Calculated properties

According to r²SCAN, Hf2ZrGaN (Cmcm) has a net moment of 0.0 μB per atom.
At the LDA level, NaCu2Te2 (P-3m1) shows a shear modulus of 13 GPa and a Young's modulus of 35 GPa.
At the r2SCAN with the gap of HSE06, with independent particles level, Sr2ScTaO6 (P21/c) (gap: HSE06, wavelength: 1460, pitch: 656, height: 1168) shows a film's refractive index n at 1460 nm of 2.01 and a film's extinction coefficient k at 1460 nm of 0.00.
According to r²SCAN, LiCdBO3 (P-1) (gap: HSE06, wavelength: 589, thickness: 500) has a theoretical Kane energy of the transition across the least direct gap of 0.00 eV.